Calculated properties

[PBEsol] monoclinic Li₂TaNbO₆ (No. 5), +0.5% biaxial strain parallel to (100): strain energy = 0.067 meV per atom, average in-plane stress (tensile positive) = 0.674 GPa
[PBE] high quartz (SiO₂), +1.5% uniaxial deformation along [1-100]: strain energy = 1.236 meV per atom, axial stress under uniaxial loading (tensile positive) = 1.949 GPa
[PBE] monoclinic CuGaW₂O₈ (No. 3), -1.5% biaxial strain parallel to (001): strain energy = 4.111 meV per atom, average in-plane stress (tensile positive) = -3.770 GPa
[PBEsol] triclinic CrPt₂CoO₄ (No. 2), +0.8% biaxial strain parallel to (010) (remark: doubtful): strain energy = 1.785 meV per atom
[MACE-MPA-0 (machine-learned potential)] trigonal SnGe₃Si₈ (No. 156), +1.2% biaxial strain parallel to (0001): strain energy = 3.227 meV per atom, average in-plane stress (tensile positive) = 1.885 GPa
[r²SCAN] trigonal Al₂NP (No. 156), -3% biaxial strain parallel to (0001): strain energy = 23.38 meV per atom, average in-plane stress (tensile positive) = -8.654 GPa
[PBEsol] trigonal MgCd₃Zn₂Te₆ (No. 156), +2% biaxial strain parallel to (0001): strain energy = 5.738 meV per atom, average in-plane stress (tensile positive) = 1.465 GPa
[PBE] orthorhombic MgAl₃ (No. 65), +1.5% biaxial strain parallel to (001) (remark: doubtful): strain energy = 2.484 meV per atom
[revPBE+D3(BJ)] PbZnTe₂, nanosheet, ε_biax = -0.5% in plane: strain energy = 0.404 meV per atom, average in-plane stress σ2D (+ tensile, − compressive) = -0.312 N/m
[PET-OMAD-S (machine-learned potential)] orthorhombic TiSi (No. 65), ε_biax = +3% in the (001) plane, all other strains zero: strain energy = 22.22 meV per atom, average in-plane stress (tensile positive) = 7.801 GPa
[PBEsol+D3(BJ)] rhombohedral GaInAsSb (No. 160), +1.5% uniaxial deformation along [0001]: strain energy = 1.710 meV per atom, axial stress under uniaxial loading (tensile positive) = 1.459 GPa
[PET-OMat-S+D3(BJ) (machine-learned potential)] monoclinic BiSbSTe₂ (No. 8), -0.8% biaxial strain parallel to (100): strain energy = 0.666 meV per atom, average in-plane stress (tensile positive) = -0.435 GPa
[MACE-MPA-0 (machine-learned potential)] hexagonal CsMnI₃ (No. 194), [1-100], [0001] shear strain component = +3.6%: strain energy = 0.298 meV per atom, shear stress τ = 0.072 GPa
[PBE] orthorhombic Ba₃HfTi₂O₉ (No. 25), +0.8% uniaxial deformation along [010]: strain energy = 0.557 meV per atom, axial stress under uniaxial loading (tensile positive) = 1.755 GPa
[GFN1-xTB (tight binding)] rhombohedral Al₂PAs (No. 160), +1.5% uniaxial deformation along [0001]: strain energy = 1.658 meV per atom, axial stress under uniaxial loading (tensile positive) = 1.645 GPa
[MACE-MPA-0 (machine-learned potential)] cubic BaZrO₃, +1.5% biaxial strain parallel to (001): strain energy = 6.571 meV per atom, average in-plane stress (tensile positive) = 4.403 GPa
[PET-OMat-S+D3(BJ) (machine-learned potential)] NaAlSi₂O₆ jadeite, +1.5% biaxial strain parallel to (001): strain energy = 3.718 meV per atom, average in-plane stress (tensile positive) = 3.756 GPa
[rigid-ion Morse (force field)] orthorhombic SnGeSi₂O₈ (No. 44), ε_biax = +2% in the (001) plane, all other strains zero: strain energy = 12.23 meV per atom, average in-plane stress (tensile positive) = 9.621 GPa
[Stillinger-Weber (force field)] wurtzite ZnS, ε_biax = -2.4% in the (0001) plane, all other strains zero: strain energy = 16.76 meV per atom, average in-plane stress (tensile positive) = -6.843 GPa
[PBE+D3] Zn3SeTe2 (Cmc21), +4.5% biaxial strain in the (001) plane: strain energy = 32.40 meV per atom, average in-plane stress (tensile positive) = 3.915 GPa
[EAM (force field)] CoNi6Cu (P4/mmm), +1.6% uniaxial strain along [001], other dimensions held: strain energy = 2.021 meV per atom, axial stress under uniaxial loading (tensile positive) = 3.604 GPa
[SevenNet-0 (machine-learned potential)] tetragonal BaMnSb₂ (No. 139), [110] axis strained by +1.5%, remaining dimensions unchanged: strain energy = 1.222 meV per atom, axial stress under uniaxial loading (tensile positive) = 0.816 GPa
[LAK] lonsdaleite Ge, ε_biax = +3.6% in the (0001) plane, all other strains zero: strain energy = 29.95 meV per atom, average in-plane stress (tensile positive) = 5.003 GPa
[PBEsol] ScAlO3 (R3c), -3.6% uniaxial strain along [0001], other dimensions held: strain energy = 10.68 meV per atom, axial stress under uniaxial loading (tensile positive) = -9.283 GPa
[PET-OMat-S (machine-learned potential)] orthorhombic In₂AlN₃ (No. 36), ε_biax = -2.4% in the (100) plane, all other strains zero: strain energy = 17.28 meV per atom, average in-plane stress (tensile positive) = -8.633 GPa
[GFN1-xTB (tight binding)] ZrTi3N4 (R-3m), +3% biaxial strain in the (0001) plane: strain energy = 23.64 meV per atom, average in-plane stress (tensile positive) = 11.46 GPa
[rigid-ion Morse (force field)] trigonal MgZn₂O₃ (No. 156), -3% biaxial strain parallel to (10-10): strain energy = 8.814 meV per atom, average in-plane stress (tensile positive) = -3.866 GPa
[MACE-MPA-0+D3(BJ) (machine-learned potential)] orthorhombic Mo₂Se₃Te (No. 25), ε_biax = -2.25% in the (010) plane, all other strains zero: strain energy = 13.44 meV per atom, average in-plane stress (tensile positive) = -4.680 GPa
[PBE] tetragonal KAgTe (No. 129), +1.5% uniaxial deformation along [100]: strain energy = 0.751 meV per atom, axial stress under uniaxial loading (tensile positive) = 0.514 GPa
[PET-OMAD-S (machine-learned potential)] GeSiO4 (C2221), +2.4% shear strain between [010] and [100]: strain energy = 0.616 meV per atom, shear stress τ = 0.573 GPa
[MACE-MPA-0 (machine-learned potential)] InAl3O6 (R3), +0.75% biaxial strain in the (10-10) plane: strain energy = 1.299 meV per atom, average in-plane stress (tensile positive) = 2.789 GPa
[PBE] rhombohedral SrPbCl₄ (No. 166), +4.5% uniaxial deformation along [11-20]: strain energy = 4.411 meV per atom, axial stress under uniaxial loading (tensile positive) = 1.081 GPa